Calculated properties

Within DFT-r2SCAN, LaZnSn (P63/mmc, #194) is found to have an average QTAIM atomic volume of La of 24.3 Å3, an average QTAIM atomic volume of Zn of 20.2 Å3 and an average QTAIM atomic volume of Sn of 34.3 Å3.
Within DFT-r2SCAN, HfZrTiNiPd3As4 (Pm, #6) is found to have an average QTAIM atomic volume of Hf of 13.8 Å3, an average QTAIM atomic volume of Zr of 13.6 Å3, an average QTAIM atomic volume of Ti of 10.5 Å3, an average QTAIM atomic volume of Ni of 13.3 Å3, an average QTAIM atomic volume of Pd of 18.1 Å3 and an average QTAIM atomic volume of As of 20.5 Å3.
Within r2SCAN+U, Ba2NpCmO6 (C2/m, #12) is found to have an average QTAIM atomic volume of Ba of 24.2 Å3, an average QTAIM atomic volume of Np of 14.9 Å3, a mean atomic basin volume of curium from Bader analysis of 16.8 Å3 and an average QTAIM atomic volume of O of 14.9 Å3.
Within r2SCAN+rVV10, C8H6ClNO2 (P212121) is found to have an average QTAIM atomic volume of C of 8.8 Å3, an average QTAIM atomic volume of H of 5.5 Å3, an average QTAIM atomic volume of O of 15.9 Å3, an average QTAIM atomic volume of N of 13.2 Å3 and an average QTAIM atomic volume of Cl of 29.4 Å3.
Within DFT-r2SCAN, La6FeNi2 (P21/c, #14) is found to have an average QTAIM atomic volume of La of 30.3 Å3, an average QTAIM atomic volume of Fe of 22.4 Å3 and an average QTAIM atomic volume of Ni of 27.4 Å3.
K2Mn3S4 (P2/c, #13) was studied in DFT-r2SCAN, where its average QTAIM atomic volume of K equals 21.6 Å3, its average QTAIM atomic volume of Mn equals 13.3 Å3 and its average QTAIM atomic volume of S equals 32.0 Å3.
CaLaAu10 (Pmmm, #47) was studied in DFT-r2SCAN, where its average QTAIM atomic volume of Ca equals 14.9 Å3, its average QTAIM atomic volume of La equals 22.3 Å3 and its average QTAIM atomic volume of Au equals 21.3 Å3.
Within DFT-r2SCAN, Rh4Cu3 (I4/mmm, #139) is found to have an average QTAIM atomic volume of Rh of 14.2 Å3 and an average QTAIM atomic volume of Cu of 11.1 Å3.
Within DFT-r2SCAN, Hf2FeCu (Fm-3m, #225) is found to have an average QTAIM atomic volume of Hf of 14.7 Å3, an average QTAIM atomic volume of Fe of 18.6 Å3 and an average QTAIM atomic volume of Cu of 16.9 Å3.
K2LiNiBr6 (R-3m, #166) was studied in r2SCAN+U+rVV10, where its average QTAIM atomic volume of K equals 22.8 Å3, its average QTAIM atomic volume of Li equals 3.6 Å3, its average QTAIM atomic volume of Ni equals 10.5 Å3 and its average QTAIM atomic volume of Br equals 35.5 Å3.
Within DFT-r2SCAN, HfRh2Au (P4/mmm, #123) is found to have an average QTAIM atomic volume of Hf of 12.0 Å3, an average QTAIM atomic volume of Rh of 16.4 Å3 and an average QTAIM atomic volume of Au of 18.3 Å3.
YAuAl (P-6m2, #187) was studied in DFT-r2SCAN, where its average QTAIM atomic volume of Y equals 15.6 Å3, its average QTAIM atomic volume of Au equals 33.6 Å3 and its average QTAIM atomic volume of Al equals 14.3 Å3.
RaVN2 (Cmce) was studied in DFT-r2SCAN, where its average QTAIM atomic volume of Ra equals 28.0 Å3, its average QTAIM atomic volume of V equals 8.8 Å3 and its average QTAIM atomic volume of N equals 16.6 Å3.
Within r2SCAN+rVV10, KAgTeBr6 (P312) is found to have an average QTAIM atomic volume of K of 22.2 Å3, an average QTAIM atomic volume of Ag of 20.0 Å3, an average QTAIM atomic volume of Te of 19.9 Å3 and an average QTAIM atomic volume of Br of 39.8 Å3.
Tl5PS4Cl2 (Amm2, #38) was studied in r2SCAN+rVV10, where its average QTAIM atomic volume of Tl equals 31.2 Å3, its average QTAIM atomic volume of P equals 10.4 Å3, its average QTAIM atomic volume of S equals 28.4 Å3 and its average QTAIM atomic volume of Cl equals 29.6 Å3.
Within DFT-r2SCAN, ZrCr3Ge2 (P63/mmc) is found to have an average QTAIM atomic volume of Zr of 15.4 Å3, an average QTAIM atomic volume of Cr of 12.5 Å3 and an average QTAIM atomic volume of Ge of 20.5 Å3.